{"compound": "P substituting for Rh at the Σ5 (310)[001] symmetric tilt grain boundary in CsCl-type RhAl", "system": "substituting on the most open Rh site, one solute atom per 0.84 nm²", "method": "r²SCAN", "remark": "not checked against measurements; the solute relaxes over 1 Å off that site", "segregation energy relative to a substitutional site in bulk RhAl (negative = favorable segregation) [eV]": -2.41}